| compound | method | remark | 0 K thermochemical limit for the reaction [eV] |
|---|---|---|---|
| the gas-phase dissociative ionization e⁻ + CF2I → CF2 + I⁺ + 2 e⁻ | ωB97M-V//ωB97X-D3(BJ) | not checked against measurements | 10.95 |